Calculated properties

Crystal	Space group	Theory	Remark	Bulk modulus K [GPa]	experimental value
Ag-Pt-Cu compound AgPt₂Cu	Pmmm, No. 47	r2SCAN	-	187	-
nickel zinc nitride (Ni₆Zn₂N)	Fm3̄m, No. 225	PET-OMat-S (machine-learned potential)	-	176	-
barium iron silver oxide (Ba₂FeAgO₆)	Fm3̄m, No. 225	PBEsol	not the ground state	126	-
Sc-Ir-Zn compound ScIrZn₂	I4/mmm, No. 139	PBEsol	-	149	-
ordered W₀.₇₅Mo₀.₂₅N	P3m1, No. 156	PET-OMat-S (machine-learned potential)	-	288	-
ordered Zn₀.₂₅Hg₀.₇₅Se₀.₂₅Te₀.₇₅	R3m, No. 160	PBEsol	-	45	-
Ca-La-Au-Cu compound CaLaAuCu	F4̄3m, No. 216	LDA	-	70	-
SrAs₂Se₃S	P1, No. 1	PBEsol	-	21	-
Y-Au-In-Ga compound YAuInGa₄	P4/mmm, No. 123	PBEsol	-	79	-
Mo-Al compound Mo₄Al₃	I4/mmm, No. 139	PBEsol	-	190	-
Ru-Pt-Ag-Al compound RuPt₂AgAl₂	P4̄m2, No. 115	HSE06	-	153	-
ordered W₀.₅Mo₁.₅Nb	Cmmm, No. 65	PBEsol	-	252	-
beryllium cadmium tin arsenide (BeCdSn₂As₄)	I4̄, No. 82	r2SCAN	-	62	-
Mo-Co-Al compound MoCo₄Al₃	P4/mmm, No. 123	HSE06	-	108	-
CuGe₂P₃	Imm2, No. 44	PET-OMAD-S (machine-learned potential)	-	87	CuGe2P3 (E1, F-43m): bulk modulus = 86.7 GPa
Au₂La₂S₅O	P1, No. 1	SevenNet-l3i5+D3(BJ) (machine-learned potential)	-	59	-
Ta-Au-Al compound TaAu₃Al₂	P4/mmm, No. 123	PBEsol	-	164	-
palladium platinum nickel germanide (PdPtNi₂Ge₂)	P4mm, No. 99	PBEsol	-	199	-
strontium magnesium nitride (Sr₃MgN)	Pm3̄m, No. 221	HSE06	-	34	-
TiHfN₂O	I4mm, No. 107	r2SCAN	-	173	-
AlB₇P₈	P3m1, No. 156	PET-OMat-S (machine-learned potential)	-	134	-
Mg-Lu-Cu compound MgLuCu₂	Fm3̄m, No. 225	r2SCAN	-	82	-
ScCo2In	Fm-3m	PBEsol	-	150	-
Sc₂GeC	R3m, No. 160	HSE06	-	107	-